formula, symmetry, method, electronic density of states near the Fermi level (within about 0.2 eV) [states/eV per atom], average vF [10⁵ m/s], spin polarization near EF [%], Hill shear modulus [GPa], Hill-averaged Young's modulus [GPa], C11 [GPa]
VCrFeSi, "F-43m, No. 216", DFT (PBEsol), 0.758, 2.027, -52.05, 124.4, 320.4, 386.8